formula	space group	case	functional	remark	result
ordered Mg0.25Cd0.5Zn0.25O	Pmm2	-	r2SCAN+D3(BJ)	-	E_form -1.62 eV/atom
TiAlRu	Pmma	-	PET-OMAD-S (machine-learned potential)	-	E_form -0.47 eV/atom
Sb2GaPAs2	Imm2	-	DFT (LDA)	doubtful: it includes the strain energy of another functional's geometry	E_form 0.00 eV/atom
ordered CoRuGe0.5Si0.5	P4mm	-	PBEsol+DMFT	-	largest local d moment surviving at long times in the paramagnet 0.473 μ_B; maximum instantaneous local moment of a d shell 1.520 μ_B; quasiparticle mass enhancement 1.537
HfRhIn5	P4/mmm	at 2 GPa	DFT (r2SCAN)	-	ΔV/V0 -1.981 %
FeMnO3	P2_1/m	external pressure of 12 GPa	DFT (PBEsol)	-	atomic volume 9.3 Å³/atom
Rh3IrAl4	P4/mmm	external pressure of 10 GPa	WC	-	calculated Eg 0.00 eV
K2AgF3	P-3m1	-	DFT (LDA)	-	atomic volume 15.8 Å³/atom